Formula, Functional, Remark, Result
amorphous Hf66Y34 oxide, r2SCAN+rVV10, a learned potential made the glass, mass per unit volume 8.036 g cm⁻³; modulus of elasticity in tension 127 GPa; average cation CN 6.34; average bond length 2.175 Å; energy of formation ΔEf -3.78 eV atom⁻¹
amorphous Zr0.69Si0.31O1.63N0.24, r2SCAN+rVV10, a learned potential made the glass, mass per unit volume 4.537 g cm⁻³; modulus of elasticity in tension 116 GPa; average cation CN 5.49; average bond length 2.025 Å; energy of formation ΔEf -3.13 eV atom⁻¹
amorphous Ge31As15Te54, r2SCAN+rVV10, a learned potential made the glass, mass per unit volume 5.328 g cm⁻³; modulus of elasticity in tension 23.3 GPa; average atomic coordination 2.78; average bond length 2.644 Å; energy of formation ΔEf 0.0669 eV atom⁻¹
amorphous In63Zn19Ga18 oxide, r2SCAN+rVV10, a learned potential made the glass, mass per unit volume 6.463 g cm⁻³; modulus of elasticity in tension 109 GPa; average cation CN 5.21; average bond length 2.094 Å; energy of formation ΔEf -1.79 eV atom⁻¹
amorphous Al47Hf39Si14 oxide, r2SCAN+rVV10, a learned potential made the glass, mass per unit volume 5.949 g cm⁻³; modulus of elasticity in tension 138 GPa; average cation CN 5.25; average bond length 1.935 Å; energy of formation ΔEf -3.38 eV atom⁻¹
"amorphous HfO2–Al2O3–TiO2 (82 mol% HfO2, 12.4 mol% Al2O3, 5.6 mol% TiO2)", r2SCAN+rVV10, a learned potential made the glass, mass per unit volume 8.209 g cm⁻³; modulus of elasticity in tension 156 GPa; average cation CN 6.00; average bond length 2.048 Å; energy of formation ΔEf -3.61 eV atom⁻¹
"amorphous Al2O3–SiO2–Lu2O3–HfO2 (37.1 mol% Al2O3, 30.3 mol% SiO2, 14.4 mol% Lu2O3, 18.2 mol% HfO2)", r2SCAN+rVV10, a learned potential made the glass, mass per unit volume 5.205 g cm⁻³; modulus of elasticity in tension 125 GPa; average cation CN 5.00; average bond length 1.936 Å; energy of formation ΔEf -3.34 eV atom⁻¹
"amorphous ZrO2–TiO2–SiO2 (54 mol% ZrO2, 29 mol% TiO2, 17 mol% SiO2)", r2SCAN+rVV10, a learned potential made the glass, mass per unit volume 4.514 g cm⁻³; modulus of elasticity in tension 123 GPa; average cation CN 5.82; average bond length 2.023 Å; energy of formation ΔEf -3.43 eV atom⁻¹
"amorphous HfO2–WO3 (67 mol% HfO2, 33 mol% WO3)", r2SCAN+rVV10, a learned potential made the glass, mass per unit volume 7.702 g cm⁻³; modulus of elasticity in tension 87.2 GPa; average cation CN 5.85; average bond length 2.023 Å; energy of formation ΔEf -3.11 eV atom⁻¹
amorphous As40Te42Se18, r2SCAN+rVV10, a learned potential made the glass, mass per unit volume 5.075 g cm⁻³; modulus of elasticity in tension 17.6 GPa; average atomic coordination 2.43; average bond length 2.586 Å; energy of formation ΔEf 0.0733 eV atom⁻¹
amorphous In2O3-SnO2 (molar ratio 90.5:9.5), r2SCAN+rVV10, a learned potential made the glass, mass per unit volume 6.890 g cm⁻³; modulus of elasticity in tension 115 GPa; average cation CN 5.67; average bond length 2.157 Å; energy of formation ΔEf -1.77 eV atom⁻¹
amorphous ZnO-SnO2-In2O3 (molar ratio 44.4:38.6:17), r2SCAN+rVV10, a learned potential made the glass, mass per unit volume 6.442 g cm⁻³; modulus of elasticity in tension 107 GPa; average cation CN 5.26; average bond length 2.078 Å; energy of formation ΔEf -1.71 eV atom⁻¹
amorphous Zr47Ge30Ba23 oxide, r2SCAN+rVV10, a learned potential made the glass, mass per unit volume 5.054 g cm⁻³; modulus of elasticity in tension 78.7 GPa; average cation CN 5.99; average bond length 2.261 Å; energy of formation ΔEf -3.01 eV atom⁻¹
"amorphous In2O3–MgO–SiO2 (53.8 mol% In2O3, 26.2 mol% MgO, 20 mol% SiO2)", r2SCAN+rVV10, a learned potential made the glass, mass per unit volume 5.856 g cm⁻³; modulus of elasticity in tension 105 GPa; average cation CN 5.32; average bond length 2.087 Å; energy of formation ΔEf -2.12 eV atom⁻¹
amorphous Fe68B32, r2SCAN, a learned potential made the glass, mass per unit volume 7.109 g cm⁻³; average atomic coordination 11.9; average bond length 2.395 Å; energy of formation ΔEf -0.0266 eV atom⁻¹
amorphous Zr62N38 (at.%), r2SCAN, a learned potential made the glass, mass per unit volume 6.462 g cm⁻³; energy of formation ΔEf -1.21 eV atom⁻¹
amorphous Ge16Si13As29Te42 (at.%), r2SCAN+rVV10, a learned potential made the glass, mass per unit volume 4.832 g cm⁻³; modulus of elasticity in tension 24.1 GPa; average atomic coordination 2.88; average bond length 2.549 Å; energy of formation ΔEf 0.0576 eV atom⁻¹
"amorphous TiO2–Ta2O5–HfO2 (88.5 mol% TiO2, 4.2 mol% Ta2O5, 7.3 mol% HfO2)", r2SCAN+rVV10, a learned potential made the glass, mass per unit volume 4.743 g cm⁻³; modulus of elasticity in tension 119 GPa; average cation CN 5.68; average bond length 1.951 Å; energy of formation ΔEf -3.29 eV atom⁻¹
"amorphous HfAlZrSiON (13.1 at.% Hf, 10.5 at.% Al, 8.3 at.% Zr, 4.4 at.% Si, 56.7 at.% O and 7 at.% N)", r2SCAN+rVV10, a learned potential made the glass, mass per unit volume 6.211 g cm⁻³; modulus of elasticity in tension 145 GPa; average cation CN 5.48; average bond length 2.010 Å; energy of formation ΔEf -3.23 eV atom⁻¹
"amorphous Y2O3–HfO2–TiO2 (37 mol% Y2O3, 46.6 mol% HfO2, 16.4 mol% TiO2)", r2SCAN+rVV10, a learned potential made the glass, mass per unit volume 6.526 g cm⁻³; modulus of elasticity in tension 128 GPa; average cation CN 6.30; average bond length 2.198 Å; energy of formation ΔEf -3.77 eV atom⁻¹
amorphous Ta34Zr25Al23La18 oxide, r2SCAN+rVV10, a learned potential made the glass, mass per unit volume 6.189 g cm⁻³; modulus of elasticity in tension 107 GPa; average cation CN 5.92; average bond length 2.102 Å; energy of formation ΔEf -3.37 eV atom⁻¹
"amorphous Al2O3–HfO2–SiO2 (37.9 mol% Al2O3, 48.3 mol% HfO2, 13.8 mol% SiO2)", r2SCAN+rVV10, a learned potential made the glass, mass per unit volume 5.795 g cm⁻³; modulus of elasticity in tension 156 GPa; average cation CN 5.26; average bond length 1.935 Å; energy of formation ΔEf -3.37 eV atom⁻¹
amorphous Fe76Co14B10 (at.%), r2SCAN, a learned potential made the glass, mass per unit volume 7.664 g cm⁻³; average atomic coordination 12.5; average bond length 2.522 Å; energy of formation ΔEf 0.0593 eV atom⁻¹
amorphous Ge26Te45Se29, r2SCAN+rVV10, a learned potential made the glass, mass per unit volume 4.940 g cm⁻³; modulus of elasticity in tension 18.0 GPa; average atomic coordination 2.56; average bond length 2.555 Å; energy of formation ΔEf -0.0454 eV atom⁻¹